{"formula": "fourth transition state in the aqueous cleavage of the Si-N bond of Si(CH3)(NH2)2-NHSiH3 (a cluster model of SiCN) by HF2⁻", "case": "3 further explicit waters, etchant at 1 mol/L, associative path; at this point: Si-N breaks", "xc": "B3LYP-D4/C-PCM", "Si-N bond distance (bond to the leaving group) [Å]": 2.524, "imaginary-mode frequency νi (magnitude) [1/cm]": 101}
{"formula": "intermediate 2 of Si(NHSiH3)3-NH2 + H2O (Si–N scission, NH3-assisted, aqueous, silicon nitride cluster model)", "case": "3 further explicit waters, etchant at 1 mol/L, associative path; at this point: adduct", "xc": "B3LYP-D4/C-PCM", "Si-N bond distance (bond to the leaving group) [Å]": 2.104, "silicon–oxygen distance in the new bond [Å]": 1.678, "angle between the newly formed bond and the leaving-group bond [degrees]": 87}
{"formula": "transition state 1 of the Si(NH2)3-N(CH3)SiH3 + OH⁻ reaction in water (Si–N scission, cluster model of SiCN)", "case": "3 further explicit waters, etchant at 1 mol/L, associative path; at this point: Si-O forms", "xc": "B3LYP-D4/C-PCM", "Si-N bond distance (bond to the leaving group) [Å]": 1.774, "imaginary-mode frequency νi (magnitude) [1/cm]": 141, "internuclear distance of the nascent Si–O bond [Å]": 2.474, "∠(incoming group···central atom–leaving group) [degrees]": 178}
{"formula": "transition state 1 of the Si(OH)3-NHCH3 + OH⁻ reaction in water (Si–N scission, cluster model of SiCN)", "case": "3 further explicit waters, etchant at 1 mol/L, associative path; at this point: Si-O forms and H transfer", "xc": "B3LYP-D4/C-PCM", "Si-N bond distance (bond to the leaving group) [Å]": 1.731, "imaginary-mode frequency νi (magnitude) [1/cm]": 147, "internuclear distance of the nascent Si–O bond [Å]": 2.439, "∠(incoming group···central atom–leaving group) [degrees]": 79}
{"formula": "fifth transition state in the aqueous cleavage of the Si-N bond of Si(NH2)2(OH)-NHSiH3 (a cluster model of silicon nitride) by HF with acetic acid", "case": "3 further explicit waters, etchant at 1 mol/L, its parts already together, associative path; at this point: Si-N breaks", "xc": "B3LYP-D4/C-PCM", "Si-N bond distance (bond to the leaving group) [Å]": 2.833, "imaginary-mode frequency νi (magnitude) [1/cm]": 93}
{"formula": "Si(NH2)2F-NHSiH3 cluster model of silicon nitride at the third transition state of H2SO4-mediated Si–N bond hydrolysis in water", "case": "3 further explicit waters, etchant at 1 mol/L, its parts already together, associative path; at this point: Si-O forms", "xc": "B3LYP-D4/C-PCM", "Si-N bond distance (bond to the leaving group) [Å]": 1.703, "imaginary-mode frequency νi (magnitude) [1/cm]": 69, "internuclear distance of the nascent Si–O bond [Å]": 2.877, "∠(incoming group···central atom–leaving group) [degrees]": 175}
{"formula": "the second intermediate in the aqueous cleavage of the Si-N bond of Si(NHSiH3)3-NH2 (a cluster model of silicon nitride) by OH⁻ with N(CH3)4⁺", "case": "3 further explicit waters, etchant at 1 mol/L, its parts already together, associative path; at this point: adduct", "xc": "B3LYP-D4/C-PCM", "Si-N bond distance (bond to the leaving group) [Å]": 2.178, "silicon–oxygen distance in the new bond [Å]": 1.659, "angle between the newly formed bond and the leaving-group bond [degrees]": 86}
{"formula": "the third intermediate in the aqueous cleavage of the Si-N bond of Si(NH2)3-NHSiH3 (a cluster model of silicon nitride) by HF with HCl", "case": "3 further explicit waters, etchant at 1 mol/L, its parts already together, associative path; at this point: adduct", "xc": "B3LYP-D4/C-PCM", "Si-N bond distance (bond to the leaving group) [Å]": 1.781}